## SrGa2S4 (Fddd)
r²SCAN-L results
calculated Eg^dir: 3.10 eV

## Mg10Si3O18H4 (Pnn2)
PBE0 results
calculated Eg^dir: 7.86 eV